Computed values

Compound, Symmetry, Theory, Remark, Result, experiment
Sr7SnN6, Pbcn, r²SCAN shifted to the HSE06 gap, -, refractive index at long wavelengths 2.39; electronic permittivity 5.73; refractive index at 589 nm 2.64; birefringence at long wavelengths 0.012; birefringence at 589 nm 0.009; onset of direct absorption at 1 per μm 2.25 eV, -
LaMg4Pt2, P42/mnm, DFT (r2SCAN), -, theoretical band gap 0.00 eV, -
NiAlCr4S8, F-43m, DFT (r2SCAN), -, mean Bader charge (Ni) 0.63 e; mean Bader charge (Al) 2.34 e; mean Bader charge (Cr) 1.40 e; mean Bader charge (S) -1.07 e, -
Ag4Au3In2, C2/m, DFT (r2SCAN), -, elastic constant (C11) 123 GPa; elastic constant (C12) 97.4 GPa; elastic constant (C13) 85.5 GPa; elastic constant (C22) 126 GPa; elastic constant (C23) 108 GPa; elastic constant (C33) 139 GPa, -
BaMg5As4, P-3m1, r²SCAN shifted to the HSE06 gap, -, refractive index at 589 nm (across c) 3.45; refractive index at 589 nm (along c) 3.83, -
TmScGe2O7, C2, DFT (r2SCAN), -, formation energy -2.83 eV per atom, -
LiBaGaF6, P312, DFT (r2SCAN), -, hole mass (in the ab plane) 5.8 m_e; hole mass (along c) 5.4 m_e, -
K4CuSi2O7, P-1, r²SCAN+U, -, mean Bader basin volume (K) 20.0 Å³; mean Bader basin volume (Cu) 14.6 Å³; mean Bader basin volume (Si) 2.8 Å³; mean Bader basin volume (O) 18.0 Å³, -
C25H34O3, P1, r²SCAN+rVV10, -, nearest neighbours (C–H) 1.08 Å; nearest neighbours (C–O) 1.22 Å; nearest neighbours (C–C) 1.34 Å, -
CrTa2O5N, Cm, hybrid DFT (HSE06), -, sizes of the largest moments within atomic spheres (Cr) 2.48 μB, -
La2AgZn3, Fmmm, DFT (r2SCAN), -, "electrons per atom (filled shells, La 5d) 2.7; band centre from the Fermi level (filled shells, La 5d) -1.90 eV; electrons per atom (filled shells, La 4f) 0.2; band centre from the Fermi level (filled shells, La 4f) -1.26 eV; electrons per atom (filled shells, Ag 4d) 9.7; band centre from the Fermi level (filled shells, Ag 4d) -5.21 eV", -
La2NiIr4P3, P-4m2, DFT (r2SCAN), -, states at the Fermi level 0.36 per eV per atom, -
Sb(SeH)Se, Pnma, r²SCAN+rVV10, -, mean Bader charge (Sb) 1.03 e; mean Bader charge (H) -0.06 e; mean Bader charge (Se) -0.48 e, -
BaHg2O2Cl2, P4/mbm, r²SCAN+SOC, -, valence spin splitting 0.00 meV; valence spin splitting coefficient α 0.00 eV Å; conduction spin splitting 0.00 meV; conduction spin splitting coefficient α 0.00 eV Å, -
MgPd3P2, C2/m, DFT (r2SCAN), -, states at the Fermi level per eV per atom of its element (Pd 4d) 0.23; states at the Fermi level per eV per atom of its element (P 3p) 0.33, -
NbS2 (niobium disulfide), R-3m, r²SCAN+rVV10, -, theoretical band gap 0.00 eV, "NbS2 (phase not stated): band gap = 0 eV (a metal, no gap)"
K2DyHoO4, P2/m, DFT (r2SCAN), -, mean electron effective mass 0.69 electron masses, -
CaTaIr2Al, I-4m2, DFT (r2SCAN), -, interband ε2 (0.5 eV) 62; interband ε2 (0.75 eV) 35; interband ε2 (1 eV) 25; interband ε2 (1.25 eV) 25; interband ε2 (1.5 eV) 18; interband ε2 (2 eV) 14, -
Al2BiSb, I-42d, r²SCAN shifted to the HSE06 gap+SOC, -, refractive index at 589 nm (across c) 4.42; refractive index at 589 nm (along c) 4.37, -
NaSn2IBr4, C2/m, hybrid DFT (HSE06), -, theoretical least direct gap 2.93 eV; theoretical band gap with spin-orbit coupling 2.74 eV; theoretical least direct gap with spin-orbit coupling 2.76 eV, -
BaPtBi3, Pmn21, r²SCAN+rVV10, -, resistivity times mean free path along worst axis 26.8 ×10⁻¹⁶ Ω m², -
Cr2Rh3Ir3, P-6m2, DFT (r2SCAN), "metallic, and in good metals electrons carry most of the heat", bulk over shear modulus 1.93; longitudinal sound speed 5.47 km/s; transverse sound speed 3.03 km/s; mean sound speed 3.37 km/s; Debye temperature 421 K; minimum lattice thermal conductivity 1.1 W/(m K), -
MgPtTaO6, P42nm, DFT (r2SCAN), -, "sizes of spin moments (with spin-orbit coupling, Pt) 0.20 μB; net spin moment (with spin-orbit coupling) 0.68 μB per formula unit", -
NiAs-type nickel polonide, -, DFT (r2SCAN), -, states at Fermi level with spin-orbit coupling 0.61 per eV per atom, -